amorphous CaMgSi$_{2}$O$_{6}$ network, reaction Mg-O + NH3 → Mg-NH2 + H-O of one molecule with one Mg-O bond, at one 2.19 Å bond picked as typical, with the attacked Mg bonded to 6 O, and the leaving O to 1 Si, 2 Mg and 1 Ca at angles of 93°, 113° and 138° to the bond / r2SCAN on r2SCAN+rVV10 geometries (remark: not checked against measurements; a learned potential made the glass; other bonds change too; the search is unsure in glasses with a metal) / energy of the molecule beside the bond before it reacts (relative to the free gas and the empty glass): -0.06 eV